DFT results

C28H20CoN8O12 (C2, monoclinic) by r²SCAN+rVV10 -> theoretical E_g^dir 0.74 eV
Nb6RuZn (I4/mmm) by r²SCAN -> absolute value of eQV_zz/h at the zinc nucleus 12.0 MHz, highest ν_NQR(Zn) 3.59 MHz
InTaVO6 (C2/c) by HSE06 -> max abs(m) in V atomic spheres 0.78 Bohr magnetons
Cl6InLiPa (P-31c, trigonal) by r²SCAN+rVV10 -> electron effective mass in the ab plane 29 m0
praseodymium disilicide (I41/amd, tetragonal) by r²SCAN -> average Bader volume of Pr 21.1 Å³, average Bader volume of Si 21.2 Å³
Ba6Ga2Mg (Immm, orthorhombic) by r²SCAN -> net spin moment 0.0 μB per atom
CuGe3Ni12 (P4/mmm, tetragonal) by r²SCAN -> compression modulus 210 GPa
AlBa2S5Y (Cmc21, orthorhombic) by r²SCAN+rVV10 -> Y-site V_zz 2.03 ×10²¹ V/m², EFG asymmetry (Y) 0.06, Al-site V_zz -1.82 ×10²¹ V/m², EFG asymmetry (Al) 0.52, absolute value of eQV_zz/h at the aluminum nucleus 6.44 MHz, highest ν_NQR(Al) 1.84 MHz
Fe2IrNi (I4/mmm, tetragonal) by r²SCAN+SOC -> m_L(Fe) with spins along the c direction 0.074 Bohr magnetons, orbital moment of Fe for a-axis magnetisation 0.076 Bohr magnetons
ZrAg4Zn5 (P4/mmm) by r²SCAN -> E_form -0.1 eV atom⁻¹
Ga6In2Mg (P6/mmm, hexagonal) by r²SCAN -> R at λ = 450 nm 90 %, R at λ = 550 nm 90 %, R at λ = 633 nm 90 %, R at λ = 650 nm 90 %
GdCrON (Pca21) by r²SCAN -> net spin moment 0.0 μB per atom
Ru2VIn (P4/mmm) by r²SCAN -> average volume per atom 15 Å3/atom
B2Co6Sn5 (P-62m, hexagonal) by r²SCAN -> rigidity modulus 90.5 GPa, elastic modulus (E) 228 GPa, Poisson's ratio 0.26, calculated density 8.92 g/cc, B 159 GPa, universal elastic anisotropy (A_U) 0.06
KNa(OH)2 (I4/mcm) by r²SCAN -> electron DOS effective mass 0.47 m0, conduction band effective density of states N_c at 300 K 8.1e+18 cm^-3, ΔE to next CB 3.19 eV, valence-band hole effective mass 3.7 m0, density of states effective mass of holes 5.5 m0, effective valence band density of states (300 K) 3.2e+20 cm^-3
H7Mg2NaRb2 (I4/mmm, tetragonal) by r²SCAN -> Rb-site V_zz 1.66 ×10²¹ V/m², EFG asymmetry (Rb) 0.00, absolute value of eQV_zz/h at the rubidium nucleus 5.35 MHz, highest ν_NQR(Rb) 2.67 MHz, Na-site V_zz 0.00 ×10²¹ V/m², Mg-site V_zz -0.89 ×10²¹ V/m²